## AlCl* dissociation to Al* and Cl* on Al-terminated RuAl(100)
harmonic transition-state theory on optB88-vdW//rev-vdW-DF2 results
remark: the same calculation in rev-vdW-DF2 missed its lab check on barriers
log10 of the forward rate constant in s⁻¹ (200 °C): 10.7
log10 of the forward rate constant in s⁻¹ (300 °C): 11.0
log10 of the forward rate constant in s⁻¹ (400 °C): 11.2
log10 of the backward rate constant in s⁻¹ (300 °C, per site at unit coverages): 10.0
log10 of the reaction probability per collision from the gas (300 °C): 0.0

## F-transfer step from adsorbed AlHF to the Mo(110) surface, AlHF* → AlH* + F*
harmonic transition-state theory on optB88-vdW//rev-vdW-DF2 results
remark: the same calculation in rev-vdW-DF2 missed its lab check on barriers
log10 of the forward rate constant in s⁻¹ (200 °C): 1.6
log10 of the forward rate constant in s⁻¹ (300 °C): 3.5
log10 of the forward rate constant in s⁻¹ (400 °C): 4.9
log10 of the backward rate constant in s⁻¹ (300 °C, per site at unit coverages): 9.8

## SiCl₂CH₂CHCH₂_ad → SiClCH₂CHCH₂_ad + Cl_ad on RhSi(011) (MnP-type, Si-terminated, axes b < a < c)
harmonic transition-state theory on optB88-vdW//rev-vdW-DF2 results
remark: the same calculation in rev-vdW-DF2 missed its lab check on barriers; no saddle, as the path falls straight to the products
log10 of the forward rate constant in s⁻¹ (200 °C): 12.6
log10 of the forward rate constant in s⁻¹ (300 °C): 12.7
log10 of the forward rate constant in s⁻¹ (400 °C): 12.7
log10 of the backward rate constant in s⁻¹ (300 °C, per site at unit coverages): 8.4

## SiHCH₃* → SiCH₃* + H* step on ruthenium/silicon-terminated CsCl-type RuSi(110)
harmonic transition-state theory on RPBE//rev-vdW-DF2 results
log10 of the forward rate constant in s⁻¹ (200 °C): 10.3
log10 of the forward rate constant in s⁻¹ (300 °C): 10.9
log10 of the forward rate constant in s⁻¹ (400 °C): 11.4
log10 of the backward rate constant in s⁻¹ (300 °C, per site at unit coverages): 10.2

## decomposition step of surface-bound cyclic CH(O)CHCHCHCHCHCHCH to cyclic CHCHCHCHCHCHCHCH plus adsorbed O on Cu(111)
harmonic transition-state theory on rev-vdW-DF2 results
remark: this method missed its lab check on barriers
log10 of the forward rate constant in s⁻¹ (200 °C): 9.8
log10 of the forward rate constant in s⁻¹ (300 °C): 10.5
log10 of the forward rate constant in s⁻¹ (400 °C): 10.9
log10 of the backward rate constant in s⁻¹ (300 °C, per site at unit coverages): 4.4

## CNH(a) → CN(a) + H(a) on the Al-terminated (001) face of θ-CuAl₂
harmonic transition-state theory on RPBE//rev-vdW-DF2 results
remark: the surface itself rearranges
log10 of the forward rate constant in s⁻¹ (200 °C): 4.8
log10 of the forward rate constant in s⁻¹ (300 °C): 6.3
log10 of the forward rate constant in s⁻¹ (400 °C): 7.4
log10 of the backward rate constant in s⁻¹ (300 °C, per site at unit coverages): 4.1

## H-transfer step from adsorbed CHOH to the Pt(111) surface, CHOH* → HCO* + H*
harmonic transition-state theory on rev-vdW-DF2 results
remark: this method missed its lab check on barriers
log10 of the forward rate constant in s⁻¹ (200 °C): 11.8
log10 of the forward rate constant in s⁻¹ (300 °C): 12.0
log10 of the forward rate constant in s⁻¹ (400 °C): 12.3
log10 of the backward rate constant in s⁻¹ (300 °C, per site at unit coverages): 8.7

## the reaction CH3N(CH2)CH3* → CH3N(CH)CH3* + H* on Rh(111)
harmonic transition-state theory on optB88-vdW//rev-vdW-DF2 results
remark: the same calculation in rev-vdW-DF2 missed its lab check on barriers
log10 of the forward rate constant in s⁻¹ (200 °C): 8.6
log10 of the forward rate constant in s⁻¹ (300 °C): 9.3
log10 of the forward rate constant in s⁻¹ (400 °C): 9.9
log10 of the backward rate constant in s⁻¹ (300 °C, per site at unit coverages): 7.5